Simulation summary

B3LYP-D4/C-PCM with no outer waters gives [Ta(O₂)(OH)₅]2- in aqueous media (distorted pentagonal bipyramidal, singlet, ligand bound by 2 O; ligand, in any protonation state: peroxide) a highest vibrational wavenumber in the harmonic approximation of 3832 1/cm.

B3LYP-D4/C-PCM with no outer waters gives aqueous [Ru(C6H5O7)(H2O)3] (octahedral, doublet, ligand bound by 1 alcohol O and 2 carboxyl O, protonated at carboxyl O; ligand, in any protonation state: citrate) a highest vibrational wavenumber in the harmonic approximation of 3810 1/cm.

B3LYP-D4/C-PCM with no outer waters gives the aqueous species Fe(C₂H₃N₃)(H₂O)₅³⁺ (octahedral, sextet, ligand bound by 1 ring N, protonated at ring N; ligand, in any protonation state: 1,2,4-triazole) a highest vibrational wavenumber in the harmonic approximation of 3797 1/cm.

B3LYP-D4/C-PCM with no outer waters gives the aqueous species In(C₁₀H₈N₂)(H₂O)₄³⁺ (octahedral, singlet, ligand bound by 2 ring N; ligand, in any protonation state: 2,2′-bipyridine) a highest vibrational wavenumber in the harmonic approximation of 3798 1/cm.

B3LYP-D4/C-PCM with no outer waters predicts that aqueous [PdCl(H2O)3]⁺ (square planar, singlet) has a highest vibrational wavenumber in the harmonic approximation of 3780 1/cm.

B3LYP-D4/C-PCM with no outer waters predicts that [VOF₄(OH)]2- in aqueous media (octahedral coordination, spin singlet) has a highest vibrational wavenumber in the harmonic approximation of 3728 1/cm.

B3LYP-D4/C-PCM with no outer waters gives the water-solvated [MnO₃(OH)] complex (tetrahedral geometry, singlet state) a highest vibrational wavenumber in the harmonic approximation of 3662 1/cm.

B3LYP-D4/C-PCM with no outer waters predicts that [YCl(H₂O)₇]²⁺(aq) (dodecahedral ligand environment, total spin 0) has a highest vibrational wavenumber in the harmonic approximation of 3842 1/cm.

B3LYP-D4/C-PCM with no outer waters gives the water-solvated [TaO(C₂H₄NO₂)(OH)₂(H₂O)] complex (distorted octahedral, singlet, ligand bound by 1 amine N and 1 carboxyl O; ligand, in any protonation state: glycinate) a highest vibrational wavenumber in the harmonic approximation of 3826 1/cm.

B3LYP-D4/C-PCM with no outer waters predicts that aqueous [Ga(CH3N5)(OH)2(H2O)3]⁺ (octahedral, singlet, ligand bound by 1 ring N, protonated at ring N; ligand, in any protonation state: 5-aminotetrazolate) has a highest vibrational wavenumber in the harmonic approximation of 3826 1/cm.

B3LYP-D4/C-PCM with no outer waters predicts that [Pt(C₂H₃N₃)(H₂O)₃]²⁺(aq) (square planar, singlet, ligand bound by 1 ring N, protonated at ring N; ligand, in any protonation state: 1,2,4-triazole) has a highest vibrational wavenumber in the harmonic approximation of 3764 1/cm.

B3LYP-D4/C-PCM with no outer waters gives the water-solvated [Ge(C₆H₄O₂)₂(H₂O)₂] complex (octahedral, singlet, ligand bound by 4 phenolic O; ligand, in any protonation state: catecholate) a highest vibrational wavenumber in the harmonic approximation of 3785 1/cm.

B3LYP-D4/C-PCM with no outer waters gives the aqueous species Co(C₂H₂N₃)(H₂O)₅⁺ (octahedral, quartet, ligand bound by 1 ring N; ligand, in any protonation state: 1,2,4-triazole) a highest vibrational wavenumber in the harmonic approximation of 3828 1/cm.

B3LYP-D4/C-PCM with no outer waters predicts that aqueous [Cu(HO2)3(H2O)]⁻ (square planar, doublet, ligand bound by 3 O, protonated at O ×3; ligand, in any protonation state: peroxide) has a highest vibrational wavenumber in the harmonic approximation of 3792 1/cm.

B3LYP-D4/C-PCM with no outer waters gives aqueous [FeF(OH)(H2O)4] (octahedral, quintet) a highest vibrational wavenumber in the harmonic approximation of 3838 1/cm.

B3LYP-D4/C-PCM with no outer waters gives [Zn(C₂H₄O₇P₂)(H₂O)₃]2- in aqueous media (distorted trigonal bipyramidal, singlet, ligand bound by 2 phosphoryl O, protonated at alcohol O; ligand, in any protonation state: 1-hydroxyethane-1,1-diphosphonate) a highest vibrational wavenumber in the harmonic approximation of 3826 1/cm.

B3LYP-D4/C-PCM with no outer waters predicts that aqueous C3H4NS⁺ (singlet; ligand, in any protonation state: thiazole) has a highest vibrational wavenumber in the harmonic approximation of 3520 1/cm.

B3LYP-D4/C-PCM with no outer waters predicts that aqueous [Ga(C2H6O7P2)(OH)(H2O)3] (octahedral, singlet, ligand bound by 2 phosphoryl O, protonated at alcohol O and phosphoryl O ×2; ligand, in any protonation state: 1-hydroxyethane-1,1-diphosphonate) has a highest vibrational wavenumber in the harmonic approximation of 3808 1/cm.

B3LYP-D4/C-PCM with no outer waters predicts that aqueous [FeF5(H2O)]²⁻ (octahedral, sextet) has a highest vibrational wavenumber in the harmonic approximation of 3827 1/cm.

B3LYP-D4/C-PCM with no outer waters predicts that [Ru(NH₃)₃(H₂O)₃]²⁺(aq) (octahedral coordination, spin singlet) has a highest vibrational wavenumber in the harmonic approximation of 3816 1/cm.

B3LYP-D4/C-PCM with no outer waters gives [TaO(C₂H₄NO₂)(OH)₃]− in water (distorted octahedral, singlet, ligand bound by 1 amine N and 1 carboxyl O; ligand, in any protonation state: glycinate) a highest vibrational wavenumber in the harmonic approximation of 3818 1/cm.

B3LYP-D4/C-PCM with no outer waters gives [SnF₃(OH)₃]2- in aqueous media (octahedral coordination, spin singlet) a highest vibrational wavenumber in the harmonic approximation of 3803 1/cm.

B3LYP-D4/C-PCM with no outer waters predicts that [Zr(C₃H₂O₄)(OH)₃(H₂O)]− in water (distorted octahedral, singlet, ligand bound by 2 carboxyl O; ligand, in any protonation state: malonate) has a highest vibrational wavenumber in the harmonic approximation of 3842 1/cm.